[hybrid DFT (HSE06)] monoclinic hafnia, C_i defect, net spin 1 μB at charge +3 and 0 μB at charge +2, in a metastable form at charge +3 (remark: one charge is never the lowest (negative U)): offset ΔQ of the potential energy curve minima for charge states +3 and +2 = 2.94 amu^½ Å, max. atomic displacement, +3/+2 = 0.17 Å
[hybrid DFT (HSE06)] 4H-SiC (P63mc), Cd on Si's site, on the hexagonal site of Si, net spin 2 μB at charge 0 and 1 μB at charge -1: offset ΔQ of the potential energy curve minima for charge states 0 and -1 = 0.87 amu^½ Å, max. atomic displacement, 0/-1 = 0.05 Å
[hybrid DFT (HSE06)] silicon-I, Ga_Si-C_i, net spin 1 μB at charge 0 and 0 μB at charge -1, in a metastable form at charge -1: offset ΔQ of the potential energy curve minima for charge states 0 and -1 = 0.78 amu^½ Å, max. atomic displacement, 0/-1 = 0.04 Å
[DD-r2SCAN] alpha-quartz SiO2 (P3221), interstitial K, net spin 0 μB at charge +1 and 1 μB at charge 0 (remark: one charge is never the lowest (negative U)): offset ΔQ of the potential energy curve minima for charge states +1 and 0 = 9.92 amu^½ Å, max. atomic displacement, +1/0 = 0.87 Å
[DFT (r2SCAN)] IGZO (P2/m), Vac_Ga-H_i, with its cations ordered, net spin 1 μB at charge -1 and 0 μB at charge -2 (remark: one charge is never the lowest (negative U)): offset ΔQ of the potential energy curve minima for charge states -1 and -2 = 1.50 amu^½ Å, max. atomic displacement, -1/-2 = 0.12 Å
[HISS] wurtzite gallium nitride, Sb_N defect, net spin 1 μB at charge +1 and 0 μB at charge 0: offset ΔQ of the potential energy curve minima for charge states +1 and 0 = 1.49 amu^½ Å, max. atomic displacement, +1/0 = 0.10 Å
[HISS] beta-silicon nitride, Ag_Si defect, net spin 3 μB at charge 0 and 2 μB at charge -1: offset ΔQ of the potential energy curve minima for charge states 0 and -1 = 0.91 amu^½ Å, max. atomic displacement, 0/-1 = 0.08 Å
[HISS] alpha-aluminum oxide (R-3c), Fe_Al defect, net spin 3 μB at charge +2 and 2 μB at charge +1: offset ΔQ of the potential energy curve minima for charge states +2 and +1 = 0.91 amu^½ Å, max. atomic displacement, +2/+1 = 0.08 Å
[HISS] monoclinic gallium(III) oxide, Mn_Ga defect, on the Ga site with 6 O neighbours at a mean 2.00 Å, net spin 3 μB at charge +1 and 4 μB at charge 0: offset ΔQ of the potential energy curve minima for charge states +1 and 0 = 2.14 amu^½ Å, max. atomic displacement, +1/0 = 0.24 Å
[HISS] baddeleyite (zirconium dioxide), Ru_Zr defect, net spin 1 μB at charge -3 and 0 μB at charge -4, in a metastable form at charge -3 (remark: one charge is never the lowest (negative U)): offset ΔQ of the potential energy curve minima for charge states -3 and -4 = 7.88 amu^½ Å, max. atomic displacement, -3/-4 = 0.96 Å
[DFT (r2SCAN)] carbon (Fd-3m), Ru_C defect, net spin 0 μB at charge 0 and 1 μB at charge -1 (remark: one charge would lose its carrier to a band): offset ΔQ of the potential energy curve minima for charge states 0 and -1 = 1.45 amu^½ Å, max. atomic displacement, 0/-1 = 0.14 Å